HSE06 run on Au6Ag2In (C2/m), (100) surface, 8.7 Å film finished: calculated energy band gap = 0.00 eV
PBEsol run on Ti2MoRu (P4/mmm), Mo_Ti (q = 0) defect, 32-atom supercell, referenced to the pure elements finished: E_f = 0.47 eV
r2SCAN+SOC run on Ag2PdSn (P-6m2), Cd_Pd defect, 1/9 substitution (remark: doubtful) finished: density of states N(E) averaged over approximately EF ± 0.4 eV = 0.431 states/eV per atom
MACE-MPA-0 (machine-learned potential) run on Ti5Mo5Ge3Si3 (Cm), Mn substituting for Ti (next to 2 Ge, 2 Mo, 3 Si and 4 Ti), 1 in 10 finished: energy of substitution = 1.42 eV
r2SCAN run on ordered Ge1.5Si5.5C (P1), B_C defect (next to 4 Si), 1/4 substitution finished: lattice constant a = 3.628 Å, unit-cell parameter b = 6.428 Å, lattice constant c = 12.79 Å, doped-site bond distance d_avg, averaged over the 4 nearest neighbours = 2.085 Å, lattice volume change on a per-atom basis = 0.590 %
r2SCAN run on Fe4RhNi3 (Pmma), V_Ni (q = 0) defect (site 2 of 3), 32-atom supercell, referenced to the pure elements finished: E_f = 1.70 eV
PBEsol run on WCrB2 (I41md), (100) surface, t_film = 6.0 Å finished: surface energy = 4.15 J m-2
MACE-MPA-0 (machine-learned potential) run on CoPt2Cu4 (P1) finished: volume per atom = 13.1 Å^3/atom
r2SCAN+D3(BJ) run on KPO2F2 (Pnma), V_P (q = 0) defect, 24-atom host supercell finished: net spin magnetic moment per cell = 3 Bohr magnetons, largest local magnetic moment (spin contribution) = 0.685 Bohr magnetons
PBEsol run on RbIrPoO6 (P312), (11-20) surface, t_film = 5.5 Å finished: surface energy = 0.35 J m-2
r2SCAN run on HfTi2Mn8Zn (P3m1), W_Mn defect (next to 3 Hf, 6 Mn and 3 Ti), W doping level: 12.5% finished: lattice constant a = 4.814 Å, lattice constant c = 7.848 Å, doped-site bond distance d_avg, averaged over the 12 nearest neighbours = 2.680 Å, lattice volume change on a per-atom basis = 4.870 %
BLYP+D3(BJ) run on Mg3Hg2Se5 (I-4m2), (100) surface, 4.3 Å film finished: IP = 5.36 eV
r2SCAN run on Ta6Nb5 (C2/m), (100) surface, 5.9 Å film finished: nearest-neighbor distance averaged over all atoms = 2.690 Å, slab thickness between the outermost nuclei = 5.039 Å, shortest interatomic distance d_min = 2.604 Å
r2SCAN run on half-Heusler NiMnSb (F-43m), V_Sb (q = 0) defect, 24-atom host supercell finished: mean outward NN displacement Δr around the defect = 0.063 Å, max. displacement of host atoms = 0.063 Å
r2SCAN+D3(BJ) run on ordered HfSe1.8Te0.2 (P3m1) finished: density of states N(E) averaged over approximately EF ± 0.4 eV = 0.155 states/eV per atom
r2SCAN run on MgNi2In (P63/mmc), (10-10) surface, t_film = 7.4 Å finished: surface energy = 1.74 J m-2
HSE06 run on CsRbTe (P4/nmm), V_Rb (q = 0) defect, 24-atom host supercell finished: net spin magnetic moment per cell = 1 Bohr magnetons, largest local magnetic moment (spin contribution) = 0.187 Bohr magnetons
rVV10 run on Cu5Ge (Cmmm), Cu_Ge (q = 0) defect, 36-atom host supercell finished: density of states N(E) averaged over approximately EF ± 0.4 eV = 0.319 states/eV per atom
HSE06+D3(BJ) run on ScPoBr (Pmmn), Po_Sc (q = 0) defect, 24-atom host supercell (remark: doubtful) finished: net spin magnetic moment per cell = 1 Bohr magnetons
r2SCAN run on Sc2IrPd3Si4 (C222) finished: lattice constant a = 5.517 Å, unit-cell parameter b = 5.521 Å, lattice constant c = 10.46 Å
mBEEF run on Ca4Sb2N, (100) film, about 10 Å thick (on the ordered crystal's own axes) finished: density of states N(E) averaged over approximately EF ± 0.2 eV = 0.886 states/eV per atom
HSE06 run on Rh8Al (I4/mmm), (110) surface, 5.7 Å film finished: work function = 4.75 eV
TM run on MgSiO3 perovskite, Cr_Mg defect, 1/8 substitution (remark: doubtful: it includes the strain energy of another functional's geometry) finished: energy of substitution = 4.01 eV
rev-vdW-DF2 run on ZnGaBi (F-43m), (110) surface, t_film = 9.3 Å finished: EA = 3.94 eV
HSE06 run on Sc4NbCo5 (P4/mmm), (110) surface, 8.7 Å film finished: magnetic moment per atom = 0.29 Bohr magnetons per atom
PBEsol run on Ba2YInAg2S2Se4 (C2/m) finished: enthalpy of formation = -1.29 eV per atom
MACE-MPA-0 (machine-learned potential) run on Pd12Au3Sb (P4/mmm), In_Au defect (site 1 of 2), 1/6 substitution finished: energy of substitution = -1.60 eV
vdW-DF2 run on V4Cr5 (C2/m) finished: enthalpy of formation = -0.08 eV per atom
optB86b-vdW run on Co7Ga3 (C2/m) finished: density of states N(E) averaged over approximately EF ± 0.2 eV = 1.014 states/eV per atom, spin polarisation in the vicinity of the Fermi level = -48.97 %, largest local magnetic moment (spin contribution) = 1.588 Bohr magnetons
HSE03 run on Sc2Bi2Sb2Te9 (Cm), sheet, 1 layer finished: EA = 4.09 eV
HSE12s run on Sc6PtSe2 (P-62m) finished: calculated energy band gap = 0.00 eV
HSE06 run on Cd4S3Te (R3m), (11-20) surface, 8.5 Å film finished: surface energy = 0.27 J m-2